First-principles data

calcium sulfide (100)/strontium orthotitanate (001) interface
functional: r2SCAN+rVV10 with HSE06 band edges
valence band offset of CaS with respect to Sr2TiO4: 1.62 eV
conduction band offset of CaS with respect to Sr2TiO4: 1.48 eV

Sr3P4(100)/copper tantalum telluride (110) interface
functional: r2SCAN+rVV10 with HSE06 band edges
valence band offset of Sr3P4 with respect to Cu3TaTe4: 0.0985 eV
conduction band offset of Sr3P4 with respect to Cu3TaTe4: -0.0335 eV

CuRhO2(01-12)/zinc aluminum telluride (100) interface, lattice match 2
functional: r2SCAN+rVV10 with HSE06 band edges
valence band offset of CuRhO2 with respect to ZnAl2Te4: -0.256 eV
conduction band offset of CuRhO2 with respect to ZnAl2Te4: -0.161 eV

MgO2H2(0001)/strontium fluoride (111) interface
functional: r2SCAN+rVV10 with HSE06 band edges
valence band offset of MgO2H2 with respect to SrF2: 3.26 eV
conduction band offset of MgO2H2 with respect to SrF2: 0.738 eV

potassium tetrachloroplatinate (111)/calcium hydride bromide (001) interface
functional: r2SCAN+rVV10 with HSE06 band edges
valence band offset of K2PtCl4 with respect to CaHBr: 0.767 eV
conduction band offset of K2PtCl4 with respect to CaHBr: -1.32 eV

copper aluminum disulfide (101)/barium stannate (110) interface, lattice match 2
functional: r2SCAN+rVV10 with HSE06 band edges
valence band offset of CuAlS2 with respect to BaSnO3: 2.49 eV
conduction band offset of CuAlS2 with respect to BaSnO3: 3.04 eV

bismuth selenide (0001)/hexagonal molybdenum ditelluride (0001) interface
functional: r2SCAN+rVV10 with HSE06 band edges
valence band offset of Bi2Se3 with respect to MoTe2: -0.563 eV
conduction band offset of Bi2Se3 with respect to MoTe2: -1.55 eV

boron arsenide (100)/yttrium nitride (100) interface, lattice match 2
functional: r2SCAN+rVV10 with HSE06 band edges
valence band offset of BAs with respect to YN: 0.768 eV
conduction band offset of BAs with respect to YN: 1.46 eV

cadmium cyanamide (11-20)/thorium silicate (100) interface
functional: r2SCAN+rVV10 with HSE06 band edges
valence band offset of CdCN2 with respect to ThSiO4: 1.97 eV
conduction band offset of CdCN2 with respect to ThSiO4: -1.23 eV

P4/nmm CaHI(001) on P42/mnm TiO2(100)
functional: r2SCAN+rVV10 with HSE06 band edges
valence band offset of CaHI with respect to TiO2: 1.85 eV
conduction band offset of CaHI with respect to TiO2: 2.38 eV

gold(III) oxide (010)/titanium dioxide (101) [I41/amd] interface
functional: r2SCAN+rVV10 with HSE06 band edges
valence band offset of Au2O3 with respect to TiO2: 0.846 eV
conduction band offset of Au2O3 with respect to TiO2: -0.246 eV

NaScO2(10-11)/hexagonal molybdenum disulfide (0001) interface, lattice match 2
functional: r2SCAN+rVV10 with HSE06 band edges
valence band offset of NaScO2 with respect to MoS2: -0.747 eV
conduction band offset of NaScO2 with respect to MoS2: 3.59 eV

lanthanum oxybromide (001)/barium stannate (100) interface
functional: r2SCAN+rVV10 with HSE06 band edges
valence band offset of LaOBr with respect to BaSnO3: -1.86 eV
conduction band offset of LaOBr with respect to BaSnO3: 0.580 eV

cubic strontium zirconate (100)/Sb2TeSe2(0001) interface
functional: r2SCAN+rVV10 with HSE06 band edges
valence band offset of SrZrO3 with respect to Sb2TeSe2: -1.18 eV
conduction band offset of SrZrO3 with respect to Sb2TeSe2: 3.16 eV

P4/mmm K2PtCl4(100) on I-42d CuInSe2(101)
functional: r2SCAN+rVV10 with HSE06 band edges
valence band offset of K2PtCl4 with respect to CuInSe2: 0.163 eV
conduction band offset of K2PtCl4 with respect to CuInSe2: 2.49 eV

calcium titanate (100)/cubic germanium telluride (110) interface
functional: r2SCAN+rVV10 with HSE06 band edges
valence band offset of CaTiO3 with respect to GeTe: -3.75 eV
conduction band offset of CaTiO3 with respect to GeTe: -0.106 eV

Cu2HgSiTe4(110)/barium stannate (110) interface, lattice match 3
functional: r2SCAN+rVV10 with HSE06 band edges
valence band offset of Cu2HgSiTe4 with respect to BaSnO3: 2.21 eV
conduction band offset of Cu2HgSiTe4 with respect to BaSnO3: 0.320 eV

potassium niobate (100)/silicon(110) interface, lattice match 3
functional: r2SCAN+rVV10 with HSE06 band edges
valence band offset of KNbO3 with respect to Si: -2.56 eV
conduction band offset of KNbO3 with respect to Si: -0.385 eV

red lead (110)/Ba2NF(0001) interface
functional: r2SCAN+rVV10 with HSE06 band edges
valence band offset of Pb3O4 with respect to Ba2NF: -1.11 eV
conduction band offset of Pb3O4 with respect to Ba2NF: -1.21 eV

indium antimonide (110)/strontium fluoride (110) interface
functional: r2SCAN+rVV10 with HSE06 band edges
valence band offset of InSb with respect to SrF2: 5.10 eV

hafnium silicate (101)/silver zinc tin sulfide (103) interface
functional: r2SCAN+rVV10 with HSE06 band edges
valence band offset of HfSiO4 with respect to Ag2ZnSnS4: -1.90 eV
conduction band offset of HfSiO4 with respect to Ag2ZnSnS4: 4.06 eV

P-3m1 ZrS2(0001) on Fm-3m Rb2S(110), fit 3
functional: r2SCAN+rVV10 with HSE06 band edges
valence band offset of ZrS2 with respect to Rb2S: -0.763 eV
conduction band offset of ZrS2 with respect to Rb2S: -2.05 eV

scandium(III) selenide (001)/cadmium telluride (110) interface
functional: r2SCAN+rVV10 with HSE06 band edges
valence band offset of Sc2Se3 with respect to CdTe: -0.0151 eV
conduction band offset of Sc2Se3 with respect to CdTe: -0.0573 eV

Fm-3m Li2Se(110) on I-42m Cu2CdGeTe4(001)
functional: r2SCAN+rVV10 with HSE06 band edges
valence band offset of Li2Se with respect to Cu2CdGeTe4: -1.48 eV
conduction band offset of Li2Se with respect to Cu2CdGeTe4: 1.67 eV